Computed values

Ag3AsO4 in P-43n | TPSS | electronic DOS in a window of about ±0.4 eV centered on the Fermi energy 0.306 states/eV per atom
CrW$_{5}$N$_{6}$ in P3m1, neutral antisite W on the Cr sublattice, 48 atoms per supercell | DFT-PBEsol | electronic DOS in a window of about ±0.4 eV centered on the Fermi energy 0.645 states/eV per atom | spin polarization ratio near the Fermi energy 0.95 % | total spin magnetic moment of the cell 4.628 μB | maximum local spin moment 1.227 μB